DFT results

Formula; Case; Method; Remark; Initial-state energy E_IS referenced to an isolated neutral DB, H2(g) and a hole at the silicon valence band edge [eV]; ΔE_TS relative to a lone neutral dangling bond, H2 gas and a hole at E_v of Si [eV]; Final-state energy E_FS measured from the separated neutral dangling bond, gas-phase H2 and hole at the top of the Si valence band [eV]
near-interface Si dangling bond with three Si back-bonds at Al2O3/Si(001); 0.5 Å into the Si from interface 2, the lower (001) face of Si against Al2O3, total charge +1, reaction: Si-H + H in a bond of the channel → bare Si + H2; r2SCAN meta-GGA; "one path at one site in one model; the same calculation in HSE06 missed its lab check"; -0.13; 0.70; 0.18
Si-centred dangling bond with O₂Si back-bonds near the interface of SiO2 grown on Si(110); 1.4 Å into the amorphous SiO2 from interface 1, total charge +1, reaction: Si-H + H on an anion → bare Si + H2; r2SCAN meta-GGA; "one path at one site in one model; the same calculation in HSE06 missed its lab check"; -0.40; -0.07; -0.38
a Si dangling bond (backed by three Si) near the interface of HfSiO4 on Si(001); 0.5 Å into the Si from interface 2, the lower (001) face of Si against HfSiO4, total charge +1, reaction: Si-H + H in a bond of the channel → bare Si + H2; r2SCAN meta-GGA; "one path at one site in one model; the H2 is bound to the site; the same calculation in HSE06 missed its lab check"; -0.10; 0.63; 0.12